First-principles data

tetragonal La₂Sc₂Si₂O in I4/mmm by r²SCAN → shear modulus 56.1 GPa, Young's modulus of elasticity 137 GPa, Poisson ratio (ν) 0.22, D_calc 4.82 g/cm^3, B 80.8 GPa, universal anisotropy factor AU 0.36
Ca2AgUS5 in Cmc21 by r²SCAN → avg. Bader vol. (Ag) 20.9 Å³, avg. Bader vol. (Ca) 14.4 Å³, avg. Bader vol. (U) 18.2 Å³, avg. Bader vol. (S) 29.4 Å³
tetragonal intermetallic Sc₅Ga₂Al in I4/mcm by r²SCAN → nearest-neighbour Ga–Ga distance 2.60 Å, nearest-neighbour bond length d(Sc–Ga) 2.84 Å, nearest-neighbour bond length d(Sc–Al) 3.02 Å
rhombohedral SnSb₆Te₁₀ in R3̄m by r2SCAN+rVV10 → density of states effective mass for electrons 0.66 m₀, NC (300 K) 1.3e+19 cm⁻³, energy separation between the two lowest conduction bands 0.02 eV, effective mass of holes 0.12 m₀, mh* (DOS) 0.11 m₀, 300 K effective density of valence-band states NV 8.6e+17 cm⁻³
MgRhAu in Cm by r²SCAN → N(EF) including spin-orbit coupling 0.55 per eV per atom
monoclinic Hf₂Zr₄C₃Sb₃ in C2/c by r²SCAN → calculated bandgap 0.00 eV
cubic barium magnesium neptunium oxide (Ba₂MgNpO₆) in Fm3̄m by r²SCAN → nearest-neighbour bond length d(Np–O) 2.07 Å, nearest-neighbour bond length d(Mg–O) 2.11 Å, nearest-neighbour bond length d(Ba–O) 2.95 Å
orthorhombic yttrium ruthenium silicide (YRuSi₂) in Pnma by r²SCAN → Y 4d partial density of states at the Fermi level per eV per Y atom 0.41, Ru 4d partial density of states at the Fermi level per eV per Ru atom 0.70, Si 3p partial density of states at the Fermi level per eV per Si atom 0.20